First-principles data

compound & system & method & remark & stable charge across the gap of GaAs [e] \\
\hline
Ga dangling bond (backed by two As and one O) with added NH2 near the interface of Al2O3 on Ga-terminated GaAs(001) & GaAs side, 0.7 Å from interface 1, i.e. the upper (001) face of GaAs with cation termination meeting Al$_2$O$_3$ & HISS & one site in one model; shallow levels aren't counted; a lower structure may be missing; the passivant also bonds to other atoms & 0.00 \\